Calculated properties

When an unsupported 8-cation-layer ZrO₂ (011) slab cleaved from the monoclinic P21/c phase (with 3 HCl taken up on each face per 38 Å² cell) is calculated with r2SCAN+rVV10 (remark: not checked against measurements), the avg. M–OH bond length (surface OH, bound to 3 cations) is 2.25 Å, the average net charge from Bader analysis of surface OH attached to 3 metal centers is -0.71 e, the ⟨M–H₂O⟩ bond length for surface H₂O on 1 metal center is 2.27 Å and the average Bader charge per surface H₂O with 1 cation neighbor is 0.03 e. We ran r2SCAN+rVV10 on a slab model of the tetragonal Hf₀.₅Zr₀.₅O₂ (101) surface (P42/nmc, free-standing, 5 cation layers) (indexed on a 3.6 × 3.6 × 5.2 Å cell, Hf and Zr in alternate planes, with 5 H2O taken up on each face per 45 Å² cell) (remark: not checked against measurements; some molecules are loosely bound and turn easily; sensitive to the arrangement of H) and found that its average bond length d of OH with 3 cation neighbors on the lower-vacuum-level side is 2.35 Å, its average net Bader charge of OH with 3 cation neighbors at the lower-vacuum-level surface is -0.71 e, its mean Bader charge of H2O bound to no cations (at the face with the lower vacuum level) is -0.01 e, its mean d(cation–H₂O) for H₂O bonded to 1 cation on the face with lower E_vac is 2.47 Å and its mean q_Bader of H₂O bound to 1 cation (face with lower E_vac) is -0.02 e.